Computed values

At the r²SCAN+U shifted to the HSE06 gap level, TlCeMgCl6 in P-31c shows a n(E ⊥ c) at 589 nm of 1.66 and a n_c(589 nm) of 1.65.
According to r²SCAN+rVV10, TlNbOCl4 in C2 has a CB effective mass m_n* within the layers of 0.91 mₑ, a density of states effective mass for electrons of 3.7 mₑ, a N_C (300 K) of 1.8e+20 per cm³, an energy difference between the first and second conduction bands of 1.90 eV, a m_h of 0.83 mₑ and an in-plane m_h* of 0.62 mₑ.
According to r²SCAN, CaRh4In3 in P4/mmm has an unscreened Drude plasma energy of 3.79 eV, a minimum unscreened plasma energy over polarizations of 3.49 eV, a lowest bulk plasmon energy of 12.26 eV, a LSPR quality factor −ε′/ε″ (λ = 633 nm) of 0.04, a fraction of incident sunlight absorbed by an opaque specimen of 45 % and a visible light transmittance of a 10 nm film of 26 %.
According to r²SCAN, YZrIn2 in P4/mmm has a CIE 1976 lightness of 75, a color coordinate a* of 0.00, a CIELAB b* of 1 and a chroma C* of 1.
At the r²SCAN+U level, Mn8O13F3 in No. 6 shows a density ρ of 4.86 g/cm³.
According to r²SCAN, La3Pt4Zn7 in No. 12 has a real relative permittivity (n² − k²) at 633 nm of -8.7 and an ε_2 at 633 nm of 18.
According to r²SCAN+U+rVV10, CsMnTiBr6 in No. 5 has a hole effective density of states (Nv) at 300 K of 4.8e+20 per cm³, an energy offset ΔE to the next same-spin valence band of 0.48 eV and an energy spacing ΔE between the α- and β-spin valence-band tops of 1.20 eV.
At the r²SCAN level, MnCo5Ge3 in No. 193 shows a number of electrons in occupied 3d states per Mn atom of 5.7, an E_F-referenced center of mass of the occupied Mn 3d partial DOS of -2.67 eV, a number of electrons in occupied 3d states per Co atom of 8.0, an E_F-referenced center of mass of the occupied Co 3d partial DOS of -2.03 eV, a number of electrons in occupied 4s states per Ge atom of 1.4 and an E_F-referenced center of mass of the occupied Ge 4s partial DOS of -9.91 eV.
According to r²SCAN+rVV10, Tl2CeBiSe4 in No. 10 has a Bi–Se nearest-neighbor distance of 2.96 Å, a Ce–Se nearest-neighbor distance of 2.97 Å and a Tl–Se nearest-neighbor distance of 3.28 Å.
According to HSE, Cu3OF5 in No. 2 has a computed band gap of 1.47 eV.
At the r²SCAN level, Ti4NiGa3 in Pmm2 shows an electronic density of states at the Fermi level N(E_F) of 0.73 per eV per atom.
At the r²SCAN level, Mg12AuIn3 in No. 123 shows a C_abs/V of a small sphere in water (400–700 nm) of 8.2 μm²/μm³ and a C_abs/V of a small sphere in water (700–1350 nm) of 1.7 μm²/μm³.
According to r²SCAN, La2NiCu3Sb4 in No. 115 has a CIE 1976 lightness of 79, a color coordinate a* of -1, a CIELAB b* of 8 and a chroma C* of 8.
At the r²SCAN level, LaNpO4(OH)2 in P-1 shows an E_hull of 50 meV/atom, a cohesive energy (E_coh) of 5.45 eV atom⁻¹, a density ρ of 5.92 g/cm³ and a formation enthalpy with spin-orbit coupling of -2.486 eV atom⁻¹.
According to r²SCAN+U, Ba3CePu2O9 in No. 164 has a Pu–O nearest-neighbor distance of 2.21 Å, a Ce–O nearest-neighbor distance of 2.22 Å and a Ba–O nearest-neighbor distance of 3.08 Å.
According to r²SCAN+rVV10, C11H9CdN7O4 in No. 2 has a formation energy from the elements of -0.07 eV atom⁻¹.
At the r²SCAN level, K2LiAsO4 in No. 12 shows an energy offset between the first and second valence bands of 0.02 eV.
According to r²SCAN, VMoPt6 in C2/m has a maximum sphere-projected spin moment of 1.63 Bohr magnetons.
At the r²SCAN level, HfMnAu4 in P4/mmm shows a Hf-site V_zz of -7.47 ×10²¹ V/m², an electric field gradient asymmetry η at the hafnium nucleus of 0.00, a magnitude of e²qQ/h at the Hf site of 608 MHz, a highest pure quadrupole resonance frequency of hafnium of 130 MHz, a Mn-site V_zz of -0.63 ×10²¹ V/m² and an electric field gradient asymmetry η at the manganese nucleus of 0.00.
According to r²SCAN, CuSeF in P2/m has a Se-site V_zz of 36.5 ×10²¹ V/m², an electric field gradient asymmetry η at the selenium nucleus of 0.02, a F-site V_zz of -8.67 ×10²¹ V/m² and an electric field gradient asymmetry η at the fluorine nucleus of 0.64.
According to r²SCAN, Y5Ga3 in No. 130 has a CIE 1976 lightness of 75, a color coordinate a* of 5, a CIELAB b* of 18 and a chroma C* of 19.
According to r²SCAN, Ti11Ir4Zn9 in Cmmm has a spontaneous magnetization of 0.091 T and a spin polarization P at the Fermi energy of -1 %.
According to HSE, C8H5FO4 in No. 11 has a computed smallest valence-to-conduction band separation at the same k-point of 4.31 eV and a computed electronic band gap E_g with SOC included of 4.10 eV.
According to r²SCAN, Zr2TiPt4Sb4 in No. 121 has a number of electrons in occupied 5s states per Sb atom of 1.6, a normalized first moment of the occupied Sb 5s projected density of states about the VBM of -9.83 eV, a number of electrons in occupied 5p states per Sb atom of 3.6 and a normalized first moment of the occupied Sb 5p projected density of states about the VBM of -3.33 eV.